Calculated properties

DFT (PBEsol) gives a Cu-on-Ni substitution in hexagonal intermetallic Mo4Ni3 (P6/mmm) (8.33% Cu) a DOS near EF (about ±0.4 eV) of 1.100 states/eV per atom.

DFT (r2SCAN) gives trigonal molybdenum cobalt nickel silicide Mo2CoNi2Si4 (P-3m1) a calculated E_gap of 0.0 eV.

SG4 gives the (101) face of tetragonal intermetallic Zr4CoGa (P4/mcc) (8.3 Å film) a DOS near EF (about ±0.2 eV) of 1.301 states/eV per atom.

DD-r2SCANH gives As substituting for Se (site 1 of 2) in SrCa5Se6 (C2/m) (1 in 18) (remark: doubtful: differences from other cells or methods may come from unequal k-meshes, smearings or other settings) a maximum site-projected spin moment of 0.583 μ_B.

PET-OMAD-S (machine-learned potential) predicts that an In-on-Hg substitution in orthorhombic cadmium mercury telluride Cd3HgTe4 (Amm2) (1 in 4) has an energy of substitution of -0.2 eV.

DFT (r2SCAN) predicts that the (010) face of anticotunnite Mg2Si (4.2 Å film) has an electron affinity χ of 3.0 eV.

PBEsol0 gives a neutral Nb vacancy (site 1 of 2) in MgGeNb2O8 (Cm) (36-atom cell) a calculated energy gap between occupied and unoccupied states of 1.482 eV, a total spin magnetic moment of the cell of 5 μ_B and a maximum site-projected spin moment of 1.286 μ_B.

DFT (PBEsol) predicts that Se substituting for Te in Fr2CdTe2 (Ibam) (1 in 12) has a calculated largest eigenvalue gap in the neighborhood of the Fermi level of 1.590 eV and a calculated energy gap between occupied and unoccupied states of 1.590 eV.